DFT results

We ran HSE06-D3(BJ)//r2SCAN+rVV10 with a ωB97M-V cluster correction on the etch step (*Ge)(*GeH)GeCl2 + HCl(g) → (*Ge)GeCl3 + *GeH2 (HCl breaking the Ge-Ge chain bond; once the site has reacted with 1 HCl) on Ge(110) surface with each topmost Ge atom bonded to one H atom (1.36 nm² surface cell) (remark: not checked against measurements) and found that its energy of adsorption before reaction (negative = favourable) is -0.27 eV.